When bis(ethylcyclopentadienyl)ruthenium adsorbed on a full inhibitor layer of trichloro(propyl)silane (bound by Si(nPr)Cl3 + H* → SiC3H7Cl2* + HCl; 2.6 per nm²) on a-Si3N4 surface bearing 4.3 NH2 groups and 4.3 NH groups per nm² (1.16 nm² supercell, gas pressure 10 Pa) is calculated with transition-state theory on rev-vdW-DF2//r²SCAN+rVV10 (remark: not checked against measurements; one patch of a glass that a learned potential made; the slab has a lower form; with estimated vibrations), the log₁₀ of the equilibrium fractional surface coverage of the undissociated molecule at 250 °C, reactions excluded is -7.4.
When H2 adsorbed on amorphous SiO2 with 4.1 OH per nm², carrying the product of O-H* + MoO2Br2 → O-MoO2Br* + HBr (1.45 nm² cell, gas at 10 Pa) is calculated with transition-state theory on HSE06-D3(BJ)//r²SCAN+rVV10 (remark: not checked against measurements; one patch of a glass that a learned potential made; the slab has a lower form), the log₁₀ of the equilibrium fractional surface coverage of the undissociated molecule at 250 °C, reactions excluded is -7.1.
We ran transition-state theory on optB88-vdW//r²SCAN+rVV10 on (cyclopentadienyl)tris(dimethylamido)hafnium adsorbed on a full inhibitor layer of iodoethane (bound by EtI → C2H5* + I*; 1.7 per nm²) on amorphous HfO2 surface with an OH density of 6.7 nm⁻² (1.19 nm² supercell, gas pressure 10 Pa) (remark: not checked against measurements; one patch of a glass that a learned potential made; with estimated vibrations) and found that its log₁₀ of the equilibrium fractional surface coverage of the undissociated molecule at 250 °C, reactions excluded is -3.8.
When HfCl4 adsorbed on a full inhibitor layer of N,N-dimethylaniline (bound by PhNMe2 → C8H10N* + ½ H2; 2.0 per nm²) on bare W(110) (1.48 nm² cell, gas at 10 Pa) is calculated with transition-state theory on rev-vdW-DF2//r²SCAN+rVV10 (remark: not checked against measurements; with estimated vibrations), the log₁₀ of the equilibrium fractional surface coverage of the undissociated molecule at 250 °C, reactions excluded is -6.5.
When (cyclopentadienyl)tris(dimethylamido)hafnium adsorbed on a full inhibitor layer of thiophene (bound by thiophene → C4H4S*; 2.5 per nm²) on bare Ru(0001) (1.57 nm² cell, gas at 10 Pa) is calculated with transition-state theory on rev-vdW-DF2//r²SCAN+rVV10 (remark: not checked against measurements; with estimated vibrations), the log₁₀ of the equilibrium fractional surface coverage of the undissociated molecule at 250 °C, reactions excluded is -8.1.
When W(CO)6 adsorbed on amorphous Al2O3 surface with an OH density of 7.2 nm⁻² (1.11 nm² supercell, gas pressure 10 Pa) is calculated with transition-state theory on HSE06-D3(BJ)//r²SCAN+rVV10 (remark: not checked against measurements; includes a surface proton's move; one patch of a glass that a learned potential made; the slab has a lower form), the log₁₀ of the equilibrium fractional surface coverage of the undissociated molecule at 250 °C, reactions excluded is -5.6.
We ran transition-state theory on rev-vdW-DF2//r²SCAN+rVV10 on HfCl4 adsorbed on a full inhibitor layer of methanesulfonic acid (bound by MeSO3H → CH3SO3* + ½ H2; 5.4 per nm²), less one molecule per cell, on bare Cu(111) (1.48 nm² cell, gas at 10 Pa) (remark: not checked against measurements; the inhibitors move aside, over an unknown barrier; the reference layer relaxed to a lower form; with estimated vibrations) and found that its log₁₀ of the equilibrium fractional surface coverage of the undissociated molecule at 250 °C, reactions excluded is 0.0.